At the r2SCAN+rVV10 level, Cs3CeSc2Te6 in C2/m shows a largest spin moment within a sphere of 1.04 μB.